First-principles data

Q: What does r2SCAN+rVV10 give for a 2D sheet of GeSb2SeTe3 (space group Cm) (2 ML) (remark: doubtful)?
A: The valence band maximum below the vacuum level is 4.56 eV.